Simulation summary

- BeZn3Se3Te [R3m]: AM05 (remark: doubtful: it includes the strain energy of another functional's geometry) ΔEf -0.5 eV/atom
- NaY2AgSe4 [No. 10], under uniaxial strain of -3% in the [010] direction: hybrid DFT (HSE06) a-axis length 7.246 angstrom, unit cell dimension b 4.004 angstrom, cell length c 7.187 angstrom, mass per unit volume 5.269 g cm⁻³, average nearest-neighbor distance ⟨dNN⟩ 2.870 angstrom, shortest Se nearest-neighbour distance 2.836 angstrom
- IrPt2Ag [No. 47], at the lattice parameters of IrPt2Cu: DFT (r2SCAN) (remark: without LO-TO splitting) highest-frequency Γ mode without LO–TO splitting 240 cm^-1
- Zn5S2Te3 [Imm2]: DFT (PBEsol) calculated minimum direct energy gap 0.826 eV
- KRbLaYTe4 [No. 10]: DFT (PBEsol) static dielectric constant 13
- B7NSb6 [No. 119]: DFT (r2SCAN) average volume per atom 16 Å3/atom
- Al4Se3SH4 [P1]: DFT (r2SCAN) (remark: doubtful) reciprocal of the direction-averaged inverse hole effective mass 2.489 m_e
- LiNbSO6 [No. 146]: DFT (r2SCAN) me* 0.91 m_e
- HfZrO4 [Pmn21]: DFT (PBEsol) static dielectric constant 26 [measured: Hf0.5Zr0.5O2 (alloy, mixed orthorhombic/tetragonal): static permittivity = 61 (298 K, 10 nm ALD film, oxygen-deficient (0.1 s ozone dose), 1 kHz, zero bias, small-signal capacitance)]
- TiCuRhGa [No. 216]: SOGGA ΔEf -0.5 eV/atom
- ScGa3Al2 [No. 164]: r2SCAN-L density of states within about 0.2 eV of the Fermi energy 0.235 states/eV per atom
- BaSr3Mg2Sb2As2 [No. 8]: DFT (LDA) reciprocal of the direction-averaged inverse hole effective mass 0.367 m_e
- MgP [No. 187]: DFT (PBEsol) density of states within about 0.2 eV of the Fermi energy 0.253 states/eV per atom
- Ti2CuAl3 [R-3m], +2.25% biaxial strain in the (11-20) plane, other dimensions held: DFT (LDA) density of states within about 0.2 eV of the Fermi energy 1.044 states/eV per atom, largest on-site spin moment 0.000 Bohr magnetons
- HfZrTiN2 [R3m]: hybrid DFT (HSE06) ΔEf -1.5 eV/atom
- BaIrGa2 [No. 166]: HSE12s density of states within about 0.2 eV of the Fermi energy 0.604 states/eV per atom, Fermi velocity averaged over the Fermi surface 5.420 10⁵ m/s
- GeSi2 [No. 12]: DFT (r2SCAN) a-axis length 12.92 angstrom, unit cell dimension b 3.899 angstrom, cell length c 5.511 angstrom, mass per unit volume 3.406 g cm⁻³, average nearest-neighbor distance ⟨dNN⟩ 2.368 angstrom, β angle of the conventional unit cell 115.2 degrees
- Hf3ZrGe4Sb4 [No. 107], pressurized to 3 GPa: HISS density of states within about 0.4 eV of the Fermi energy 0.254 states/eV per atom
- Rb3GaH6 [No. 225]: PET-OMat-S (machine-learned potential) (remark: without LO-TO splitting) highest-frequency Γ mode without LO–TO splitting 1456 cm^-1
- Cs2K2ZnAs2 [No. 166]: SevenNet-0 (machine-learned potential) average volume per atom 43 Å3/atom
- SrGeN2 [I-42d]: AFQMC energy of cohesion 4.559 eV/atom
- NaLiCdTiO4 [No. 82], (001) in-plane biaxial strain of +1.5%: DFT (PBEsol) static dielectric constant 8
- TiSi6C7 [R3m]: GFN1-xTB (tight binding) me* 2.00 m_e
- Sr2CaPbTe4 [No. 10]: hybrid DFT (HSE06) calculated minimum direct energy gap 2.803 eV